Computed values

## WGeSi in I4mm, #107
DFT (PBEsol) results
a: 3.257 angstrom
length of lattice vector c: 8.013 angstrom
density: 11.12 g cm⁻³
⟨d<sub>NN</sub>⟩: 2.628 angstrom
shortest interatomic distance d<sub>min</sub>: 2.626 angstrom

## AgGaSeTe in P3m1
PET-OMAD-S (machine-learned potential) results
G<sub>H</sub>: 13.16 GPa
Young's modulus E in the Hill approximation: 37.04 GPa
elastic stiffness constant C<sub>11</sub>: 80.64 GPa
elastic stiffness constant C<sub>12</sub>: 56.59 GPa
elastic stiffness constant C<sub>13</sub>: 55.34 GPa
elastic stiffness constant C<sub>33</sub>: 104.0 GPa

## Al<sub>4</sub>Sb<sub>3</sub>P in P-43m, #215
DFT (PBE) results
ΔH<sub>f</sub>: -0.23 eV atom⁻¹

## zinc-blende gallium bismide, (1 1 0) face, 9.0 Å film
r²SCAN+rVV10 results
electron affinity χ: 3.96 eV

## Fe3Co in Pmma
EAM (force field) results
lowest zone-centre optic mode frequency (negative when imaginary): 72.89 cm^-1

## ZrMoN2 in P-6m2
DFT (PBEsol) results
remark: without LO-TO splitting
highest phonon wavenumber at q = 0 (without LO–TO splitting): 572 cm^-1

## TiAl2 in I41/amd, Si substituting for Al (next to 6 Al and 6 Ti), 1 in 16
DFT-LDA results
ΔE<sub>sub</sub>: -0.14 eV

## HfSnGeSi<sub>3</sub>N<sub>8</sub> in Pm, #6
DFT (PBEsol) results
remark: doubtful
reciprocal of the direction-averaged inverse hole effective mass: 1.388 mₑ